orthorhombic TaRuAl (Imma) was studied in PBEsol+DMFT, where its largest long-lived d-shell local moment in the paramagnetic state equals 0.196 Bohr magnetons, its largest instantaneous d-shell magnetic moment equals 1.504 Bohr magnetons and its quasi-particle mass in units of the bare band mass equals 1.141.
Within PBEsol+DMFT, MAX-phase Mo<sub>2</sub>GaC (-2% uniaxial strain along [1-100]) is found to have a largest long-lived d-shell local moment in the paramagnetic state of 0.098 Bohr magnetons, a largest instantaneous d-shell magnetic moment of 1.747 Bohr magnetons and a quasi-particle mass in units of the bare band mass of 1.098.
tetragonal BaMnSn (P4/nmm) was studied in PBEsol+DMFT, where its largest long-lived d-shell local moment in the paramagnetic state equals 4.730 Bohr magnetons and its largest instantaneous d-shell magnetic moment equals 4.762 Bohr magnetons.
tetragonal FePt<sub>2</sub>Cd (P4/mmm) was studied in PBEsol+DMFT, where its largest long-lived d-shell local moment in the paramagnetic state equals 2.833 Bohr magnetons and its largest instantaneous d-shell magnetic moment equals 2.985 Bohr magnetons.